First-principles data

According to r2SCAN+rVV10, SrZrGaSb [Amm2] (+2% uniaxial strain along [100]) has a D(E) averaged from about 0.2 eV below to about 0.2 eV above E_F of 0.544 states/eV per atom and an average Fermi velocity of 3.925 10⁵ m/s. At the SCAN level, Cu3Au-type HfRh3 shows a D(E) averaged from about 0.2 eV below to about 0.2 eV above E_F of 0.763 states/eV per atom and an average Fermi velocity of 4.751 10⁵ m/s. According to PBE+D3(BJ), Zn3As2 (zinc arsenide) [Pn-3m] (on the lattice of Zn3P2) has a D(E) averaged from about 0.2 eV below to about 0.2 eV above E_F of 0.141 states/eV per atom. At the PBEsol level, TiCrB3 [Cmcm] shows a D(E) averaged from about 0.2 eV below to about 0.2 eV above E_F of 0.477 states/eV per atom, a near-E_F spin polarization of 41.80 % and a maximum site-projected spin moment of 1.078 Bohr magnetons. According to optB88-vdW, MnNiAs2 (manganese nickel arsenide) [P-3m1] (-2.4% biaxial strain in the (0001) plane) (remark: not the ground state) has a D(E) averaged from about 0.2 eV below to about 0.2 eV above E_F of 0.550 states/eV per atom, an average Fermi velocity of 4.774 10⁵ m/s, a near-E_F spin polarization of -24.57 % and a maximum site-projected spin moment of 2.375 Bohr magnetons. According to LDA, B2 MgAg has a D(E) averaged from about 0.2 eV below to about 0.2 eV above E_F of 0.266 states/eV per atom and an average Fermi velocity of 13.42 10⁵ m/s. At the PBE level, La2CoHfO6 [Fm-3m] (remark: not the ground state; doubtful: the run may have ended in a false, metastable or unconverged electronic or spin state) shows a D(E) averaged from about 0.2 eV below to about 0.2 eV above E_F of 0.548 states/eV per atom, a near-E_F spin polarization of -83.13 % and a maximum site-projected spin moment of 2.491 Bohr magnetons. At the LDA level, TaZr2C2N [P3m1] (on the lattice of HfZr2C2N) shows a D(E) averaged from about 0.2 eV below to about 0.2 eV above E_F of 0.313 states/eV per atom. According to PBE, intermetallic TaW2Mo3 [Pm] (+1.5% uniaxial strain along [100], other dimensions held) has a D(E) averaged from about 0.2 eV below to about 0.2 eV above E_F of 0.447 states/eV per atom. According to PBE, Ti2Nb3N5 (titanium niobium nitride) [P-6m2] (+1.6% biaxial strain in the (0001) plane) has a D(E) averaged from about 0.2 eV below to about 0.2 eV above E_F of 0.499 states/eV per atom, an elastic strain energy of 11.16 meV per atom and an average in-plane stress (tensile positive) of 10.21 GPa. At the WC level, Zr3VC4 (zirconium vanadium carbide) [Pm-3m] (+2% biaxial strain in the (110) plane) shows a D(E) averaged from about 0.2 eV below to about 0.2 eV above E_F of 0.370 states/eV per atom. According to PBE, intermetallic LiPt7 [Fm-3m] (+1.6% uniaxial strain along [110], other dimensions held) has a D(E) averaged from about 0.2 eV below to about 0.2 eV above E_F of 1.185 states/eV per atom, an elastic strain energy of 3.797 meV per atom and a uniaxial stress σ (positive in tension) of 4.936 GPa. According to rSCAN, intermetallic MoAg [Cmmm] (+2% uniaxial strain along [001], other dimensions held) has a D(E) averaged from about 0.2 eV below to about 0.2 eV above E_F of 0.691 states/eV per atom and an average Fermi velocity of 5.611 10⁵ m/s. At the PBEsol+D3(BJ) level, intermetallic Zn5Ga [P-6m2] (-3% uniaxial strain along [1-100]) (remark: doubtful: the k-mesh, or the interpolation on it, may be too coarse) shows a D(E) averaged from about 0.2 eV below to about 0.2 eV above E_F of 0.252 states/eV per atom. At the RPBE level, Ni3Ag2CuSn2 [Pm] (+1.5% biaxial strain in the (010) plane, other dimensions held) shows a D(E) averaged from about 0.2 eV below to about 0.2 eV above E_F of 0.509 states/eV per atom. According to revPBE, Rb3Lu2P3 (rubidium lutetium phosphide) [R-3m] has a D(E) averaged from about 0.2 eV below to about 0.2 eV above E_F of 0.459 states/eV per atom.